First-principles data

Calculations on Co lattice-matched in-plane to an Ag(111) substrate (2 monolayers) with r2SCAN+rVV10 yield a surface work function of 4.19 eV, a minimum first-layer–substrate Ag distance of 2.74 Å, an atoms-in-molecules (AIM) charge per atom of the first layer of 0.10 e, a magnitude of the Hirshfeld spin moment per top-layer atom of 2.12 Bohr magnetons and an εd − EF (top layer) of -2.05 eV.

With r2SCAN+rVV10, we obtain for polar orthorhombic (Pca21) Hf0.5Zr0.5O2 with Er on 6.25% of the cation sites and compensating vacancies on 1.56% of the O sites ((111) film at +2% biaxial strain, one quasi-random Hf15Zr15Er2O63 cell) (remark: not checked against measurements) an average low-frequency dielectric constant at constant strain of 26.0, a static relative permittivity εr along the film normal at constant strain of 24.6, an average high-frequency dielectric constant ε∞ of 4.81, an εa at fixed strain (static, long axis) of 21.2, an ε22^S (static) of 27.1 and a low-frequency dielectric constant along [001], the polar axis, at constant strain of 29.9.

Calculations on the dissociation of adsorbed Al(C₂H₅)₃ into adsorbed Al(C₂H₅)₂ and C₂H₅ on mixed Al/Ni-terminated NiAl(110) precovered with 12.8 aluminum atoms per nm² (slab area 0.94 × 10⁻¹⁴ cm² per cell) with optB88-vdW//rev-vdW-DF2 (remark: the same calculation in rev-vdW-DF2 missed its lab check on clean surfaces' barriers; an adsorbed state may be short-lived; no saddle, as the path falls straight to the products; the top lies below the separated reactants or products) yield an energy of the highest point on the proposed path relative to the adsorbed reactant of -0.01 eV.

Calculations on acetone adsorbed on α-quartz SiO2(0001) with 9.7 geminal silanols per nm² (undissociated, 0.70 molecules/nm²) with r2SCAN+rVV10 yield an adsorption-induced deformation energy of the surface of 0.27 eV, an adsorbate distortion energy of 0.02 eV, an adsorbate-surface interaction energy relative to the deformed fragments of -0.88 eV and a nonlocal dispersion contribution to the adsorption energy of -0.20 eV.

Calculations on Ti in an interstitial position in wurtzite GaN (charge +2, spin 1, about C3v symmetry, nucleus: Ti with 6 N at 2.12 to 2.34 Å and 6 Ga at 2.34 to 2.65 Å, part of the defect and with the most spin) with DFT-HSE06 (remark: transition-metal guests' couplings missed their lab check; much of the isotropic part may be the PAW potential's error; the orbital term is left out, and may be large) yield a ⁴⁷Ti isotropic hyperfine coupling constant of 31.0 MHz.

With PBEsol on r2SCAN geometries, we obtain for the model's 3 Hf atoms bonded to six O and one C in the monoclinic HfO2(001) in a stack of TaC(001)/m-HfO₂(001)/TaC(001) stack (remark: atoms' shifts narrowly missed their lab check; one small model of the interface; the shift's zero is unsure by a few tenths of an eV; the frozen core made Hf's shifts 21% too large in test molecules) a mean initial-state Hf 4f chemical shift referenced to the average binding energy in monoclinic HfO₂(001) between 3 and 5.5 Å from the metal of 0.14 eV, a minimum initial-state Hf 4f core-level shift relative to the mean line position 3 to 5.5 Å from the metal in monoclinic HfO₂(001) of 0.06 eV and a maximum initial-state (IS) Hf 4f core-level binding-energy shift, with zero at the mean line 3–5.5 Å into the monoclinic HfO₂(001) from the metal of 0.28 eV.

With ωB97X-D3(BJ), we obtain for gaseous SiH2(OMe) (name: dihydrido(methoxo)silicon) a ZPE of 1.577 eV, a harmonic wavenumber of the lowest-frequency vibration of 92 cm-1 and a maximum harmonic wavenumber ν̃_max of 3140 cm-1.

Calculations on an O atom (neighbours Ga at 1.82 Å (which has 4 O), Zn at 2.02 Å (5 O), In at 2.08 Å (5 O); 2.38 Å from the defect) at an O vacancy (charge +2; the missing O was bonded to 1 In and 2 Ga; nearest metals In at 2.3 Å, Ga at 2.5 Å, Zn at 2.9 Å, Ga at 3.1 Å and Ga at 3.5 Å) in amorphous InGaZnO₄ with a low mass density of 5.53 g cm⁻³ with r2SCAN with a full core hole (remark: such values missed their lab check; a learned potential made the glass) yield a ΔE_onset (O K-edge XAS, relative to the same atom without the defect) of 0.08 eV and a ΔE_centroid (O K-edge XAS, relative to the same atom without the defect) of -0.16 eV.

With rev-vdW-DF2, we obtain for SiHI* -> SiH* + I* on IrSi(011) with Si termination, in the b < a < c setting a Si–I distance in the transition state, breaking bond of 3.32 Å, a transition-state imaginary-mode wavenumber with immobile slab atoms, sign dropped of 159 cm-1, a net charge on the adsorbate at the saddle point (Bader partitioning) of 0.53 e and a zero-point energy correction to the forward activation energy of -0.03 eV.

With r2SCAN+rVV10, we obtain for one Pd atom on a free-standing octahedral (1T) HfS₂ monolayer missing one S atom from its upper face (remark: not checked against measurements) a penetration barrier from above, relative to the landing site of 2.73 eV and a penetration barrier from below, relative to the landing site of 1.10 eV.

With r2SCAN on HSE06 geometries, we obtain for an O-site vacancy next to an O-site vacancy in ferroelectric orthorhombic HfO₂ (charge -1, spin 1/2, on the O site with 4 Hf at a mean 2.18 Å and the O site with 4 Hf at a mean 2.18 Å, about C1 symmetry, nucleus: Hf with 7 O at 2.03 to 2.26 Å, 3.48 Å from the atom with the most spin) (remark: this charge is never the stable one; the electron may be partly the host's own) a spin density integrated over the atom's Voronoi cell of 0.012 electrons.

With r2SCAN ΔSCF on r2SCAN+rVV10 geometries, we obtain for a C atom (in C8H10O2Ru; bonded to 2 H, C and Ru; one of 2 alike) of the adsorbed product of the step Ru(dmbd)(CO)3 → Ru(dmbd)(CO)2* + CO* (dmbd = 2,3-dimethylbutadiene) on bare Rh(111) slab (surface coverage 1.01 nm⁻²) (remark: not checked against measurements; the product may have lower forms; a charge-transfer final state, so the main line may lie higher) a core-level C 1s binding-energy shift (relative to C bonded to 2 H, C and Ru in gaseous Ru(dmbd)(CO)3, after adding the adsorbate-free surface's work function) of -1.39 eV and a final-state (screening) part of the C 1s shift (relative to C bonded to 2 H, C and Ru in gaseous Ru(dmbd)(CO)3, after adding the adsorbate-free surface's work function) of -2.08 eV.

With PBEsol ΔSCF on r2SCAN geometries, we obtain for an O atom (bonded to 1 Ti at 1.78 Å and 1 Zr at 2.04 Å with an angle of 149°; 2.0 Å from the defect's centre; 2.0 Å into the monoclinic ZrO2(010) from the electrode's outer plane) at a Ti vacancy (in the electrode's outer plane) in a stack of monoclinic ZrO₂(010) sandwiched between TiN(001) electrodes with an excess of 5.5 O atoms/nm² (remark: atoms' shifts narrowly missed their lab check; one small model of the interface; includes a wider rearrangement of the stack; atoms move off their sites) a defect-induced shift in the O 1s binding energy of the same atom of 0.38 eV, an initial-state O 1s binding energy shift relative to the same atom in the defect-free structure of 0.26 eV and an O 1s chemical shift due to final-state effects, relative to the same atom in the defect-free system of 0.12 eV.

Calculations on Ge:P (Fd-3m, [P] = 8.1×10²⁰ cm⁻³, 1.85% of Ge sites) (periodically doped with neutral impurities, r2SCAN cell parameters from before doping, excluding SOC, CB edge read at the L point) with LAK on r2SCAN geometries (remark: the same calculation in HSE06 missed its lab check) yield a Burstein–Moss shift of the undoped host at the same electron concentration in the rigid-band approximation of 0.397 eV, a Drude effective mass of the dopant-free host with as many conduction electrons, modelled with rigid bands of 0.188 m_0 and an unscreened plasma energy of the undoped host in the rigid-band approximation at the same electron concentration of 2.44 eV.

With B3LYP-D4/C-PCM, we obtain for the reaction intermediate for cleavage of the Al–O bond in AlF₂(H₂O)-OAl(OH)₂(H₂O) (Al₂O₃ cluster model) by H₃PO₄ in aqueous solution (3 further explicit waters, etchant at 1 mol/L, a path on which the metal first binds the new group; at this point: with the bond whole and a new group other than water on the metal) a r(Al–O_leaving) of 1.919 Å.

With r2SCAN+rVV10, we obtain for benzotriazole adsorbed on W(110), with half a layer of O in threefold hollows (2×1) (coverage 0.88 per nm², intact) (remark: not checked against measurements) an E_ads (negative for stable adsorption) of -2.30 eV.